First-principles data

Task: estimate the HSE result for an O atom (bonded to 3 Al at 1.76 to 2.08 Å; 5.2 Å into the amorphous Al2O3 from the interface) in a stack of Al<sub>2</sub>O<sub>3</sub> on indium-terminated (001) InAs (remark: one small model of the interface).
Answer: O IAO charge (ground state) -0.89 e

Task: estimate the ωB97M-V without VV10//ωB97X-D3(BJ) result for gaseous MnI3 (name: manganese triiodide) (remark: not checked against measurements; spin-contaminated).
Answer: mean static electronic polarizability ⟨α⟩ 22.0 Å3

Task: estimate the ωB97M-V//r2SCAN+rVV10 result for H<sub>2</sub>O<sub>2</sub> on amorphous HfO<sub>2</sub> with 6.7 OH/nm² (molecular adsorption, coverage 0.84 nm⁻²) (remark: not checked against measurements; one small patch, and a learned potential made the glass).
Answer: electronic adsorption energy ΔE<sub>ads</sub>, exothermic negative -1.22 eV

Q: What does DFT-LDA give for Al<sub>0.67</sub>Sc<sub>0.33</sub>N with 16.7% cation-site B doping in the layered-hexagonal (h-BN-type) phase, layers held planar (no applied stress, one SQS realization with cell contents Al<sub>24</sub>Sc<sub>16</sub>B<sub>8</sub>N<sub>48</sub>) (remark: not checked against measurements)?
A: The unit-cell parameter a is 3.272 Å and the c lattice parameter is 4.498 Å.

Q: What does r2SCAN ΔSCF on r2SCAN+rVV10 geometries give for a surface Si atom (bonded to 3 N, and to Si of the adsorbate; 1.4 Å below the adsorbate-free surface's top heavy atom) beside reacted SiF2 (turned into F2H2NSi (with NH2 from the slab, on Si)) on β-Si3N4(0001) with 6.0 NH2 and 6.0 NH per nm² (coverage 0.67 per nm²) (remark: its lab check passed, but had no case like this; other products may be lower)?
A: The Si 2p3/2 binding energy (referenced to the vacuum level of the adsorbate-free surface, calibrated to one measured line) is 104.41 eV, the Si 2p3/2 core-level shift with respect to the substrate line is -0.26 eV, the initial-state contribution to the Si 2p3/2 core-level shift relative to the substrate peak is -0.21 eV and the final-state contribution to the Si 2p3/2 core-level shift relative to the substrate peak is -0.05 eV.

Task: estimate the r²SCAN result for interstitial H in loosely packed, low-density amorphous InGaZnO<sub>4</sub> (4.75 g/cm³) (total charge -1, r(In–H) = 1.71 Å, r(H···O) = 2.70 Å to the nearest O) (remark: a learned potential made the glass; this method's wavenumbers just missed their lab check).
Answer: highest harmonic wavenumber of H 1828 1/cm and Bader charge on H -0.31 e

Task: estimate the r²SCAN result for a Zn atom (bonded to 4 O; 3.24 Å from the defect) at interstitial H (charge -1; as H on metal; nearest metals Zn at 1.6 Å, Zn at 1.7 Å, Zn at 3.2 Å, Zn at 3.2 Å and Zn at 3.2 Å) in non-crystalline Ga-Zn oxide of metal composition Ga:Zn = 1:5 (remark: such values missed their lab check; a learned potential made the glass; usually not the lowest form at this charge).
Answer: nuclear quadrupole coupling constant C_Q of ⁶⁷Zn -24.5 MHz and EFG asymmetry parameter η 0.56

Task: estimate the r²SCAN result for interstitial H diffusion in zinc-blende InP (path: the lowest for long-range travel, charge +1) (remark: this method missed its lab check).
Answer: migration energy E<sub>m</sub> at ΔV/V<sub>0</sub> = -1.5% (hydrostatic) 0.854 eV, migration energy E<sub>m</sub> at ΔV/V<sub>0</sub> = +1.5% (hydrostatic) 0.973 eV, activation energy for migration in the most favorable orientation, (001) biaxial strain of +2% 0.951 eV, activation energy for migration in the most favorable orientation, uniaxially stressed along [110] to -1% strain 0.846 eV and activation energy for migration in the most favorable orientation, uniaxially stressed along [110] to +1% strain 0.931 eV